| Formula | Space group | Method | Result |
|---|---|---|---|
| orthorhombic Ni3Sr2NaN3 | Pmmm | r2SCAN+rVV10, from the Fermi surface | average plasma frequency 4.79 eV |
| SrPd3Tl2 | P6mm | DFT (r2SCAN) | net magnetic moment μ 0.00 Bohr magnetons per atom |